Simulation summary

RPBE//r²SCAN+rVV10 run on fluorinated m-HfO2(-111) with 18.3 F/nm², reaction HfCl3* + F* + SiCl4(g) → HfCl4* + SiFCl3(g) at a top Hf atom (originally bonded to already come out onto the surface, 6.3 Å from its site, and has 6 F), in a rebuilt form of the surface, 1.31 nm² cell (remark: not checked against measurements; a state may be metastable; includes a rearrangement of the surface; the surface has many rebuilt forms, and lower ones may exist; the surface is metastable, as it has a lower form) finished: ligand uptake energy (negative = exothermic) = 0.92 eV
PBEsol on r²SCAN geometries run on excess La atom dissolved in P-doped SiO2 glass with P:Si of 1:8, charge +2, Fermi level at mid-gap, mean over cells' lowest sites (remark: not checked against measurements; the glass is a bond-switching model; an electronic state is unsure) finished: dissolution energy relative to bulk La = -0.68 eV, E_sol (ref. free La atom) = -5.43 eV
CCSD(T) with measured sublimation enthalpies and rev-vdW-DF2's formation energy of the solid run on reaction 3 MoH2Cp2(g) + 1/2 Si2H6(g) → Mo3Si(s) + 6 CpH(g) + 3/2 H2(g) finished: 298 K reaction enthalpy = -1.77 eV
DFT (r2SCAN) run on Co diffusion in bulk bcc Nb (remark: this method missed its lab check) finished: migration barrier of the Co interstitial or interstitialcy = 0.05 eV
rev-vdW-DF2//r²SCAN+rVV10 run on dicobalt hexacarbonyl tert-butylacetylene adsorbed on α-cristobalite SiO2(101) with 4.9 Si-CH3 per nm², coverage 0.61 per nm², intact (remark: not checked against measurements) finished: adsorption energy, negative when adsorption is favourable = -0.51 eV
DD-RSH-CAM run on LiNbO3-type LiO3Ta, Hf_Li (remark: spin-orbit coupling matters here, and is left out; less sure for a partly filled d or f shell) finished: (+3/+2) defect level above the top of the valence band = 5.98 eV, (+3/+2) defect level below the bottom of the conduction band = 0.64 eV
HSE06-D3(BJ)//r²SCAN+rVV10 run on Ge(001)-(2×1), bare except at the reaction site, reaction GeH2* → Ge* + H2(g) (elimination from an adsorbed fragment; the group's H leaves with one of its own H atoms) bridging neighbouring atoms of two dimers in one row (Ge and Ge), 2.56 nm² cell (remark: not checked against measurements; a higher saddle may lie on the way; other bonds change too; the surface rearranged as it relaxed) finished: barrier height = 1.40 eV, reverse activation energy from the adsorbed products = 0.31 eV
PBEsol+SOC + Landauer transport run on Ta at the Σ11 (113)[1-10] symmetric tilt grain boundary in fcc Ir, substituting for Ir, 8.16 solute atoms per nm² (remark: the same calculation in r2SCAN missed its lab check on pure metals' clean boundaries; may not be converged) finished: excess specific resistance relative to the clean boundary = 0.608 fΩ m², resistance-area product = 0.936 fΩ m², ⟨R⟩, average electron reflection probability = 64.5 %, area-normalised Landauer conductance, G/A = 0.6890 ×10¹⁵ S/m²